DFT results

AMSET without the carriers' screening of phonons (r2SCAN's bands fitted to HSE06's, without spin-orbit coupling) predicts that NaZn2GaTe4 in I-42m (temperature: 300, bands: hse06, carriers: holes, doping: 19) has a relative contribution of polar optical phonons to hole scattering in the pure crystal at 300 K of 87 %, a hole POP scattering rate at 300 K (undoped crystal) of 85.4 per ps and a p-type Seebeck coefficient S (10¹⁹ cm⁻³, 300 K, AMSET) of 346 μV/K. AMSET without the carriers' screening of phonons (r2SCAN's bands fitted to HSE06's, with spin-orbit coupling) predicts that CdBeSe2 in Pna2_1, no. 33 has a relative contribution of polar optical phonons to hole scattering in the pure crystal at 300 K of 97 %, a thermoelectric power factor (PF) anisotropy ratio, best/worst axis, with hole doping optimized for the best axis (AMSET, T = 300 K) of 1.0, a p-type PF_max (AMSET, best axis, 300 K) of 4.3 μW/(cm K²), an AMSET electrical conductivity at 300 K for a hole concentration of 10¹⁹ cm⁻³ of 32 S/cm and an AMSET-calculated mobility at 300 K for a hole concentration of 10¹⁹ cm⁻³ of 20 cm²/Vs. AMSET without the carriers' screening of phonons (r2SCAN's bands fitted to HSE06's, with spin-orbit coupling) gives chalcopyrite LiInTe2 in I-42d a relative contribution of polar optical phonons to hole scattering in the pure crystal at 300 K of 96 %, a thermoelectric power factor (PF) anisotropy ratio, best/worst axis, with hole doping optimized for the best axis (AMSET, T = 300 K) of 1.1, a p-type PF_max (AMSET, best axis, 300 K) of 6.0 μW/(cm K²), an AMSET electrical conductivity at 300 K for a hole concentration of 10¹⁹ cm⁻³ of 37 S/cm and an AMSET-calculated mobility at 300 K for a hole concentration of 10¹⁹ cm⁻³ of 23 cm²/Vs.